With rev-vdW-DF2, we obtain for an antiparallel-stacked InTe bilayer (GaSe structure) in AbbA/BaaB stacking (sites lettered from the bottom, anions in capitals) (remark: not checked against measurements) an E<sub>v</sub> vs. top-surface vacuum level of -5.273 eV and a CBM vs. vacuum (top surface) of -4.351 eV.

With r2SCAN with half a core hole, we obtain for an O atom (neighbours Ga at 1.85 Å (which has 4 O), Ga at 1.88 Å (4 O), Zn at 1.97 Å (4 O)) in amorphous Ga-Zn-O with Ga:Zn = 2:1 (defect-free, quenched sample 8, rearranged to a lower form, 1 eV broadening, energy scale calibrated to ZnO's measured peak) (remark: not checked against measurements; a learned potential made the glass) an O K-edge XAS peak cross-section (1st of 2 peaks) of 1.27 Mb and a maximum cross-section σ<sub>max</sub> of O K-edge absorption peak 2 of 2 of 0.48 Mb.

With transition-state theory with Eckart tunneling on ωB97M-V//ωB97X-D3(BJ), we obtain for the gas-phase oxidative addition Rh(C2H4)2(acac) + HI → RhH(C2H4)2(acac)I (acac: acetylacetonate) (remark: this method missed its lab check on rates; part of the path wasn't followed, so the barrier may be higher; may be far slower at low pressure) a base-10 logarithm of the high-pressure-limit probability of reaction per collision at 100 °C of -6.5, a base-10 logarithm of the high-pressure-limit probability of reaction per collision at 200 °C of -6.1, a base-10 logarithm of the high-pressure-limit probability of reaction per collision at 300 °C of -5.8 and a base-10 logarithm of the high-pressure-limit probability of reaction per collision at 400 °C of -5.5.

With LDA, we obtain for α-In<sub>2</sub>Se<sub>3</sub>-structured bilayer In<sub>2</sub>S<sub>3</sub> with cation coordination 4-6-6-4 and site sequence AbBcA BaCcB from bottom to top (under a vertical pressure of 2 GPa, sites lettered from the bottom, anions in capitals) (remark: not checked against measurements; a layer's own planes slip at some shifts, so it may keep its form only by symmetry) an E<sub>v</sub> vs. top-surface vacuum level of -5.262 eV and a CBM vs. vacuum (top surface) of -4.582 eV.

Calculations on an H atom (of a hydroxyl; nearest O at 0.978 and 2.55 Å; its O has In at 2.16 Å (which has 6 O), In at 2.19 Å (5 O), In at 2.63 Å (6 O); H at 1.60 Å) at two interstitial H from a split H2 (charge 0; as one H on metal and a hydroxyl; the metals nearest to either H are In at 1.9 Å, In at 2.1 Å, In at 2.6 Å, In at 2.6 Å and In at 3.1 Å) in am-In<sub>2</sub>O<sub>3</sub> with r²SCAN (remark: such values missed their lab check, which had only other elements; a learned potential made the glass; includes a lasting rearrangement of the glass) yield a C_Q(²H) of 0.260 MHz and a η<sub>Q</sub> of 0.05.

With DD-r2SCAN + one-dimensional multiphonon theory with HSE06 coupling, we obtain for C on O's site next to a vacancy of O in β-Ga2O3 (C2/m) (on the O site with 3 Ga neighbours at a mean 1.91 Å and the O site with 4 Ga neighbours at a mean 2.01 Å, net spin 1 μB at charge -1 and 0 μB at charge -2, in a metastable form at charge -2) (remark: one charge is never the lowest (negative U); such values missed their lab check badly, and real capture can be far faster) a direct MPE electron capture cross section at room temperature (initial charge -1) of 2.5e-15 cm².

With HSE, we obtain for an Ag interstitial in LiNbO3-type LiTaO<sub>3</sub> (remark: a lower state may be missing; a less sure level; may be too deep; less sure for a partly filled d or f shell; the host's gap is unsure; the guest may have taken a host atom's site; this method missed its lab check) a (+1/0) charge transition level above the VBM of 5.10 eV and a (+1/0) charge transition level below the CBM of 0.33 eV.

Calculations on Cs single atom + V_S(top) + V_S(bottom), same column, in free-standing 1H-NbS<sub>2</sub> monolayer with rev-vdW-DF2 (remark: the same calculation in r2SCAN+rVV10 missed its lab check) yield an energy at the penetration transition state, referenced to the free atom of 1.16 eV, a saddle-point energy for Cs permeation through the sheet, relative to bulk Cs of 1.88 eV and a saddle-point energy for permeation through the sheet, relative to an adatom on the pristine sheet of 4.93 eV.